Within HSE06 on r2SCAN+rVV10 geometries, a freestanding (010)-oriented Hf0.5Zr0.5O2 thin film 6 cation layers thick, cut from the ferroelectric orthorhombic Pca2_1 phase (polar axis: c, ordering: alternate Hf and Zr planes, adsorbate loading per face: 2 NH3 per 27 Å²) (remark: not checked against measurements; the bare film is only metastable) is found to have an energy change from the bare film (per NH3 taken up, negative if favorable) of -1.026 eV.
a freestanding (011)-oriented ZrO2 thin film 6 cation layers thick, cut from the ferroelectric orthorhombic Pca2_1 phase (c-axis polarization, per 38 Å² cell: 1 extra OH⁻ on the positive side, 1 extra H⁺ on the negative side) was studied in one-shot HSE06 on r2SCAN+rVV10 orbitals and geometries (remark: not checked against measurements; the bare film is only metastable), where its energy change from the bare film (per pair of charges put on the faces, taking up H2O, negative if favorable) equals -2.807 eV.